First-principles data

compound; symmetry; system; method; remark; ¹⁷⁷Hf principal hyperfine coupling constant (smallest in magnitude) [MHz]; ¹⁷⁷Hf HFC principal value Aii (second largest in magnitude) [MHz]; ¹⁷⁷Hf principal hyperfine coupling constant (largest in magnitude) [MHz]
monoclinic HfO2; P21/c, No. 14; P atom occupying an O lattice site, charge 0, spin 1/2, on the O site with 3 Hf at a mean 2.08 Å, about C1 symmetry, nucleus: Hf with 6 O at 2.03 to 2.24 Å and 1 P at 2.75 Å, 2.75 Å from the atom with the most spin; DFT-HSE06; "this charge is never the stable one; the isotropic part lacks core polarization"; 20.2; 20.5; 29.3